TiPtZn [P3̄m1] by r2SCAN meta-GGA -> reflectivity (450 nm) 52 %, reflectivity (550 nm) 57 %, reflectivity (633 nm) 56 %, reflectivity (650 nm) 56 %
Y₄SnC₂Bi [P6̄m2] by r2SCAN meta-GGA -> electric field gradient Vzz at Sn -42.6 ×10²¹ V/m², EFG asymmetry (Sn) 0.00, electric field gradient Vzz at C 0.47 ×10²¹ V/m², EFG asymmetry (C) 0.00, electric field gradient Vzz at Bi -82.8 ×10²¹ V/m², EFG asymmetry (Bi) 0.00